Calculated properties

* Ba3Ga2Sn4 (C2/m): r2SCAN reflectivity at 450 nm 54 %, reflectivity at 550 nm 51 %, reflectivity at 633 nm 50 %, reflectivity at 650 nm 49 %
* Ba2GeSi (P21/m): r2SCAN reflectivity at 450 nm 42 %, reflectivity at 550 nm 38 %, reflectivity at 633 nm 39 %, reflectivity at 650 nm 40 %